DFT-r2SCAN run on rhombohedral BaCaO8Se2 (R-3, #148), temperature: 300 K finished: phonon frequency at 50% of cumulative κ_lat (grain size 100 nm) = 55 cm-1, phonon frequency at 90% of cumulative κ_lat (grain size 100 nm) = 181 cm-1
r2SCAN+SOC run on orthorhombic AuBaLaO3 (Cmcm, #63), hole carriers finished: Seebeck coefficient at room temperature and a carrier concentration of 1e+18 cm⁻³ = 700 uV/K, Seebeck coefficient at room temperature and a carrier concentration of 1e+19 cm⁻³ = 502 uV/K, Seebeck coefficient at room temperature and a carrier concentration of 1e+20 cm⁻³ = 306 uV/K, Seebeck coefficient at room temperature and a carrier concentration of 1e+21 cm⁻³ = 124 uV/K
r2SCAN+U run on MnScInF6 (P312) finished: formation energy per atom = -3.23 eV per atom
DFT-r2SCAN run on triclinic CuF6Sn (P-1, #2) finished: pressure coefficient of the highest-frequency mode = 0.1 cm-1/GPa, mode Grüneisen parameter γ(ω_max) = 0.00, min. Grüneisen γ (modes ≥ 50 cm-1) = -0.3, bulk modulus = 23 GPa
r2SCAN+U run on orthorhombic Gd4Mo4O11 (Pbam, #55) finished: magnetic moment = 0.00 μB per atom
DFT-r2SCAN run on Ca2Mg2GeSi (P4mm) finished: mean vibrational wavenumber of the Ca sublattice = 150 cm-1, mean vibrational wavenumber of the Mg sublattice = 237 cm-1, mean vibrational wavenumber of the Ge sublattice = 132 cm-1, mean vibrational wavenumber of the Si sublattice = 221 cm-1
r2SCAN+SOC run on AgGaTe2 (P-4m2) (remark: The undoped crystal's own electrons and holes change the coefficient by 10 μV/K or more up to 10¹⁹ per cm³ at 300 K, up to 10¹⁹ at 600 K and up to 10²⁰ at 900 K, and the second set's often at heavier doping and lower temperature too. Those values, of which some even have their sign reversed, hang on the gap, and on giving electrons and holes the same relaxation time. r2SCAN usually makes a gap too narrow. HSE06 gives these bands a gap of 0.31 eV) finished: intrinsic Seebeck coefficient at room temperature with DOS scattering = -75 uV/K, intrinsic Seebeck coefficient at 600 K with DOS scattering = -53 uV/K, intrinsic Seebeck coefficient at 900 K with DOS scattering = -59 uV/K
DFT-r2SCAN run on orthorhombic CaNb2O6 (calcium metaniobate) (Pbcn, #60), O 1s photoelectron line, reference: IrO2, in space group 136 finished: binding energy with respect to the top of the valence band = 527.59 eV, ΔBE = -2.41 eV, core-level binding energy shift due to initial-state effects = -3.78 eV, screening contribution to ΔE_B = 1.37 eV
DFT-r2SCAN run on MgSb2O6 (P42/mnm), at 300 K finished: phonon frequency at 50% of cumulative κ_lat (grain size 100 nm) = 119 cm-1, phonon frequency at 90% of cumulative κ_lat (grain size 100 nm) = 286 cm-1
HSE06+SOC run on SrSnTe2 (P4/mmm), holes finished: Seebeck coefficient at 600 K and a carrier concentration of 1e+18 cm⁻³ = 379 uV/K, Seebeck coefficient at 600 K and a carrier concentration of 1e+19 cm⁻³ = 217 uV/K, Seebeck coefficient at 600 K and a carrier concentration of 1e+20 cm⁻³ = 144 uV/K
DFT-r2SCAN run on α-Ga2O3 (R-3c) finished: Fröhlich coupling constant α_h = 3.4, electron Fröhlich coupling constant = 1.2
DFT-r2SCAN run on Pb2ZrTiO6 (P4mm) finished: highest LO frequency of the IR-active modes = 809 cm-1
r2SCAN+SOC run on cubic PbS2 (lead(IV) sulfide) (Pa-3, #205) (remark: The undoped crystal's own electrons and holes change the coefficient by 10 μV/K or more up to 10¹⁹ per cm³ at 900 K, and the second set's often at heavier doping and lower temperature too. Those values hang on the gap, and on giving electrons and holes the same relaxation time. r2SCAN usually makes a gap too narrow. HSE06 gives these bands a gap of 1.00 eV) finished: intrinsic conductivity normalised by the relaxation time τ at 600 K = 0.011 ×10¹⁸ per Ω m s, intrinsic conductivity normalised by the relaxation time τ at 900 K = 0.21 ×10¹⁸ per Ω m s
r2SCAN+SOC run on orthorhombic CuC2N3 (copper(I) dicyanamide) (Cmcm, #63), CB electrons finished: peak relaxation-time-normalized power factor at room temperature = 7.1 ×10¹⁰ W/(m K² s), peak relaxation-time-normalized power factor at 600 K = 24 ×10¹⁰ W/(m K² s), peak relaxation-time-normalized power factor at 900 K = 47 ×10¹⁰ W/(m K² s)
r2SCAN+U run on rhombohedral B6FeO18Sr6Y (R-3, #148), temperature: 300 K finished: phonon frequency below which 50% of the heat is carried = 54 cm-1, phonon frequency below which 90% of the heat is carried = 148 cm-1
r2SCAN+rVV10 run on monoclinic CH2HgN5 (P21/c, #14) finished: average on-site harmonic force constant for mercury = 134 N/m, average on-site harmonic force constant for carbon = 878 N/m, average on-site harmonic force constant for nitrogen = 633 N/m, average on-site harmonic force constant for hydrogen = 261 N/m
r2SCAN+rVV10 run on orthorhombic BaNa3Sb3Sr2 (Amm2, #38) finished: single-axis rms displacement u_rms (Na, 0 K) = 0.071 angstrom, single-axis rms displacement u_rms (Ba, 0 K) = 0.042 angstrom, single-axis rms displacement u_rms (Sr, 0 K) = 0.047 angstrom, single-axis rms displacement u_rms (Sb, 0 K) = 0.042 angstrom
r2SCAN+rVV10 run on orthorhombic EuI3Rb (Cmcm, #63), temperature: 300 K finished: median mean free path of heat carriers = 3.4 nm, κ-weighted median phonon speed = 1.1 km/s, τ_median of heat-conducting phonons = 3.8 ps
DFT-r2SCAN run on orthorhombic AlAuPr (Pnma, #62) finished: superconducting gap Δ neglecting 4f magnetic moments = 0.46 meV, pairing gap spread in the absence of 4f magnetic moments = 23 %, London penetration depth λ_L without 4f magnetic moments = 82 nm, superconducting ξ with 4f magnetism excluded = 89 nm, phonon-enhanced Sommerfeld coefficient = 9.4 mJ/(K² mol of formula units), N(E_F) for both spins = 0.78 per eV per atom
r2SCAN+U+rVV10 run on NiBr2 (R-3m), at 300 K finished: cubic-to-harmonic force ratio in percent at classical thermal displacements = 19, percentage of the inverse lifetime of heat-carrying phonons due to four-phonon collisions = 9, coherence contribution to lattice thermal conductivity in percent = 1
DFT-r2SCAN run on cubic Bi12O20Sn (I23, #197) (remark: signs depend on the cell's orientation) finished: electro-optic coefficient r41 = 2.52 pm/V
DFT-r2SCAN run on monoclinic Cu2Ga2SSe3 (C2, #5) finished: ε_s = 11.3
HSE06+SOC run on CdO (Pm-3m) finished: intrinsic Seebeck coefficient at room temperature with DOS scattering = -66 uV/K, intrinsic Seebeck coefficient at 600 K with DOS scattering = -35 uV/K, intrinsic Seebeck coefficient at 900 K with DOS scattering = -27 uV/K
DFT-r2SCAN run on Dy-211 (BaCuDy2O5), temperature: 300 K finished: phonon frequency at 50% of cumulative κ_lat (grain size 100 nm) = 59 cm-1, phonon frequency at 90% of cumulative κ_lat (grain size 100 nm) = 185 cm-1
DFT-r2SCAN run on monoclinic Ca2P2O7 (calcium pyrophosphate) (C2/m, #12) (remark: without LO-TO splitting) finished: maximum zone-center phonon frequency (no LO-TO splitting) = 1105 cm-1
r2SCAN+SOC run on α-zirconium nitride iodide finished: intrinsic conductivity normalised by the relaxation time τ at 900 K = 0.00061 ×10¹⁸ per Ω m s
r2SCAN+U+rVV10 run on rhombohedral CoMn3O8 (R-3m, #166) (remark: without LO-TO splitting) finished: maximum zone-center phonon frequency (no LO-TO splitting) = 637 cm-1
DFT-r2SCAN run on hexagonal BEuPt4 (P6/mmm, #191) (remark: In frozen waves, with the same functional and other k-points, the mode nearest to the one at 688i cm⁻¹ lies at 30, so that frequency is doubtful) finished: relative change in cell parameter a (%) for a relative volume change of 1% = 0.37, percent change in lattice parameter c per 1% change in volume = 0.26
DFT-r2SCAN run on YbZn2Sb2 (P-3m1) finished: plasma energy ħω_p = 1.7 eV, root-mean-square Fermi velocity = 0.37 ×10⁶ m/s, ω_log = 6.7 meV, coupling-weighted RMS phonon energy = 11 meV, λ⟨ω²⟩ = 14 meV², phonon energy at which the cumulative electron-phonon coupling λ(ω) reaches half its total = 6.1 meV
r2SCAN+rVV10 run on orthorhombic CdMg2Se2Te (Cmc21, #36) finished: heat capacity per unit mass at constant volume and 298 K = 0.315 kJ/(kg K)
HSE06+SOC run on tetragonal Mg3NP (P4/mbm, #127), hole carriers finished: Seebeck coefficient at 900 K and a carrier concentration of 1e+18 cm⁻³ = 648 uV/K, Seebeck coefficient at 900 K and a carrier concentration of 1e+19 cm⁻³ = 451 uV/K, Seebeck coefficient at 900 K and a carrier concentration of 1e+20 cm⁻³ = 261 uV/K, Seebeck coefficient at 900 K and a carrier concentration of 1e+21 cm⁻³ = 125 uV/K
r2SCAN+SOC run on monoclinic HgMg2Se3 (Cc, #9), hole carriers finished: peak relaxation-time-normalized power factor at room temperature = 10 ×10¹⁰ W/(m K² s), peak relaxation-time-normalized power factor at 600 K = 24 ×10¹⁰ W/(m K² s), peak relaxation-time-normalized power factor at 900 K = 34 ×10¹⁰ W/(m K² s)